Calculated properties

When As1 Te2 Ti2 [No. 166] is calculated with r²SCAN+rVV10, the heat of formation is -0.9 eV per atom. We ran r²SCAN on Mg2RuH6 [Fm-3m] and found that its heat of formation is -0.4 eV per atom. When La2 Ni2 Te1 [No. 187] is calculated with r²SCAN+rVV10, the heat of formation is -0.8 eV per atom. We ran r²SCAN+rVV10 on Bi4 Mg5 Sr1 [No. 164] and found that its heat of formation is -0.5 eV per atom. When Pb2 Pd3 Te1 [No. 63] is calculated with r²SCAN, the heat of formation is -0.3 eV per atom. We ran r²SCAN on Ga2 Sn1 Te1 [No. 122] and found that its heat of formation is -0.2 eV per atom. When Li3 Nb3 O12 Te1 [No. 1] is calculated with r²SCAN, the heat of formation is -2.4 eV per atom. We ran r²SCAN on indium monoxide [No. 139] and found that its heat of formation is -1.5 eV per atom. When Cu3 Ho4 Pt1 [No. 229] is calculated with r²SCAN, the heat of formation is -0.6 eV per atom. We ran r²SCAN+U on Cu5 Ge4 Na2 O14 [No. 2] and found that its heat of formation is -1.5 eV per atom. When Re1 Ta2 [No. 164] is calculated with r²SCAN, the heat of formation is -0.3 eV per atom. When cesium dihydrogen phosphite [No. 14] is calculated with r²SCAN, the heat of formation is -1.8 eV per atom. When TcAlSi [I4mm] is calculated with r²SCAN, the heat of formation is -0.7 eV per atom. When Hf2 N3 Sc2 [No. 12] is calculated with r²SCAN, the heat of formation is -1.8 eV per atom. We ran PBE0 on HfO2 [Pca21] and found that its heat of formation is -3.6 eV per atom. Experimentally, HfO2 (monoclinic, P21/c) has a formation enthalpy of -1144.7 kJ/mol, or -3.9547 eV/atom (298 K). When Mg5 N4 Zn1 [No. 59] is calculated with r²SCAN+rVV10, the heat of formation is -0.7 eV per atom.